Simulation summary

formula  symmetry  theory  remark  result
LiPtBr4  P21/c  r2SCAN+rVV10  -  average electron effective mass 8.30 m_0
Pd-Cu-Sn compound Pd9Cu2Sn  #123  DFT-r2SCAN  -  mean ε2 over 800–2500 nm (interband only, no Drude term) 60
YPd2Cu2Ag  Imm2  DFT-r2SCAN  -  ratio of absorption cross-section to particle volume for a small sphere suspended in water at wavelengths of 400 to 700 nm 19 μm²/μm³; ratio of absorption cross-section to particle volume for a small sphere suspended in water at wavelengths of 700 to 1350 nm 4.0 μm²/μm³
Y-Rh compound Y4Rh  #6  DFT-r2SCAN  -  N(EF) 0.95 per eV per atom
strontium platinum gold germanide Sr2Pt4AuGe3  #115  DFT-r2SCAN  -  plasma energy 4.42 eV; Fermi velocity vF (rms) 5.81 ×10⁵ m/s; ρ0λ product 15.2 ×10⁻¹⁶ Ω m²; smallest intraband plasma frequency 3.04 eV; maximum plasma frequency 4.97 eV; ρλ product along the best axis 12.1 ×10⁻¹⁶ Ω m²
C13H13NO4  P-1  r2SCAN+rVV10  -  shortest H–O bond length 0.99 Å; shortest H–N bond length 1.07 Å; shortest C–H bond length 1.08 Å; shortest C–O bond length 1.26 Å; dNN(C–C) 1.38 Å
SrMnC  P4/nmm  r2SCAN+rVV10  metallic, and in good metals electrons carry most of the heat  K/G 1.96; longitudinal sound velocity 4.97 km/s; sound velocity vT (shear mode) 2.74 km/s; average sound speed v_avg 3.05 km/s; Debye temperature θD 345 K; κph,min 0.84 W/(m·K)
CsHS2O6F2  C2/c  r2SCAN shifted to the HSE06 gap  -  refractive index in the long-wavelength limit 1.49; optical dielectric constant 2.23; n(589 nm) 1.50; birefringence Δn at long wavelengths 0.040; birefringence at a wavelength of 589 nm 0.042; Abbe number Vd 85
zirconium niobium oxide ZrNbO4  #65  DFT-HSE06  -  maximum absolute site-projected moment within Nb spheres 0.49 μB
cobalt iron fluoride CoFeF4  #30  r2SCAN+U  -  maximum integrated spin magnetization within an atomic sphere 3.47 μB; average spin splitting in the highest 1 eV of occupied states 0.014 eV; avg. spin splitting (CBM to CBM + 1 eV) 0.010 eV; ΔE (lowest non-altermagnetic order minus lowest altermagnetic order) 4.2 meV per magnetic atom
La2RuRh3Sb4  P-4m2  DFT-r2SCAN  -  N(EF) 0.59 per eV per atom
Hf-Ti-Sn compound HfTi6Sn4  #166  DFT-r2SCAN  -  dNN(Ti–Ti) 2.79 Å; shortest Hf–Sn bond length 2.83 Å; shortest Ti–Sn bond length 2.85 Å
cesium lithium americium iodide Cs2LiAmI6  #225  r2SCAN+rVV10  -  number of electrons in occupied 5p states per Cs atom 6.0; centre of gravity of the occupied Cs 5p states with respect to the top of the valence band -7.84 eV; number of electrons in occupied 6d states per Am atom 2.1; number of electrons in occupied 5f states per Am atom 6.4; centre of gravity of the occupied Am 5f states with respect to the top of the valence band -0.92 eV; number of electrons in occupied 5p states per I atom 5.4
SmCoAsO  #129  DFT-r2SCAN  metallic, and in good metals electrons carry most of the heat  K/G 1.93; longitudinal sound velocity 4.83 km/s; sound velocity vT (shear mode) 2.67 km/s; average sound speed v_avg 2.98 km/s; Debye temperature θD 352 K; κph,min 0.89 W/(m·K)
Ag-Au-Zn compound AgAu4Zn3  #139  DFT-r2SCAN  -  resistivity–mean free path product along the worst axis 14.0 ×10⁻¹⁶ Ω m²
rubidium sodium cobalt chloride RbNaCo2Cl6  #15  r2SCAN+U+rVV10  -  Na quadrupolar coupling constant CQ (absolute value) 3.16 MHz; highest Na NQR frequency 1.64 MHz; principal EFG component Vzz at the Co site 5.75 ×10²¹ V/m²; cobalt electric field gradient (EFG) asymmetry parameter 0.20; Co quadrupolar coupling constant CQ (absolute value) 58.4 MHz; highest Co NQR frequency 12.5 MHz